DFT results

## PbGa4O7 (Pmn21)
r²SCAN results
E_form: -1.90 eV per atom

## CdBi2O4 (P-1, no. 2)
r²SCAN results
E_form: -1.23 eV per atom

## Ga31O48B (R3, no. 146)
B3LYP results
E_form: -1.94 eV per atom

## Mn2Hf (P6_3/mmc, no. 194)
r²SCAN results
E_form: -0.17 eV per atom